Formula; Space group; System; Theory; Remark; Result
Hf2 In1 Mo1; P4/mmm; -; r2SCAN meta-GGA; -; "C13 100.1 GPa; C33 167.0 GPa; C44 66.99 GPa; Poisson's ratio (Voigt–Reuss–Hill average) 0.302; longitudinal acoustic velocity (polycrystalline average) 4.255 km s⁻¹; speed of sound (shear waves, polycrystal) 2.265 km s⁻¹"
Hf1 Mo1 Pd1 Ti1; P4mm; -; GAM; -; "C13 101.0 GPa; C33 237.9 GPa; C44 74.61 GPa; Poisson's ratio (Voigt–Reuss–Hill average) 0.293; longitudinal acoustic velocity (polycrystalline average) 4.908 km s⁻¹; speed of sound (shear waves, polycrystal) 2.654 km s⁻¹"
As2 Cd1 Rb4; R-3m; at the lattice parameters of K4CdAs2; DFT (PBEsol); -; "C13 13.38 GPa; C33 43.96 GPa; C44 4.75 GPa; Poisson's ratio (Voigt–Reuss–Hill average) 0.349; longitudinal acoustic velocity (polycrystalline average) 2.902 km s⁻¹; speed of sound (shear waves, polycrystal) 1.398 km s⁻¹"
At2 Hg1; I-42d; -; DFT (PBEsol); -; "C13 8.83 GPa; C33 15.32 GPa; C44 7.87 GPa; Poisson's ratio (Voigt–Reuss–Hill average) 0.283; longitudinal acoustic velocity (polycrystalline average) 1.475 km s⁻¹; speed of sound (shear waves, polycrystal) 0.811 km s⁻¹"
Co3 Mn5 Nb3 Zn1; P3m1; -; r2SCAN meta-GGA; doubtful; "C13 63.39 GPa; C33 250.8 GPa; C44 38.96 GPa; largest on-site spin moment 2.780 μ_B; Poisson's ratio (Voigt–Reuss–Hill average) 0.293; longitudinal acoustic velocity (polycrystalline average) 4.847 km s⁻¹"
Mg3 S2 Se4 Zn3; P3m1; -; DFT (PBEsol); -; "C13 39.19 GPa; C33 100.7 GPa; C44 16.81 GPa; Poisson's ratio (Voigt–Reuss–Hill average) 0.342; longitudinal acoustic velocity (polycrystalline average) 4.731 km s⁻¹; speed of sound (shear waves, polycrystal) 2.317 km s⁻¹"
O6 Sc1 Ta1 Ti1; P-31c; -; DFT (PBEsol); -; "C13 116.5 GPa; C33 214.7 GPa; C44 93.94 GPa; Poisson's ratio (Voigt–Reuss–Hill average) 0.286; longitudinal acoustic velocity (polycrystalline average) 7.117 km s⁻¹; speed of sound (shear waves, polycrystal) 3.895 km s⁻¹"
Cd1 O2 Sr2 Te2 Zn1; P3m1; -; r2SCAN meta-GGA; -; "C13 29.24 GPa; C33 71.03 GPa; C44 23.07 GPa; Poisson's ratio (Voigt–Reuss–Hill average) 0.289; longitudinal acoustic velocity (polycrystalline average) 3.904 km s⁻¹; speed of sound (shear waves, polycrystal) 2.128 km s⁻¹"
Al1 Ga3 S2 Se2; P3m1; -; rev-vdW-DF2; -; "C13 10.26 GPa; C33 36.35 GPa; C44 9.53 GPa; Poisson's ratio (Voigt–Reuss–Hill average) 0.244"
F1 Ir1 Se1; P3m1; -; r2SCAN+D3(BJ); -; "C13 33.70 GPa; C33 48.41 GPa; C44 23.52 GPa; Poisson's ratio (Voigt–Reuss–Hill average) 0.261"
Al1 In1 S6 Si2; P312; -; r2SCAN+D3(BJ); -; "C13 6.93 GPa; C33 34.62 GPa; C44 5.76 GPa; Poisson's ratio (Voigt–Reuss–Hill average) 0.266"
Cd3 Mg1 Se3 Te1; R3m; -; DFT (PBEsol); -; "C13 33.58 GPa; C33 74.90 GPa; C44 12.41 GPa; Poisson's ratio (Voigt–Reuss–Hill average) 0.362; longitudinal acoustic velocity (polycrystalline average) 3.591 km s⁻¹; speed of sound (shear waves, polycrystal) 1.668 km s⁻¹"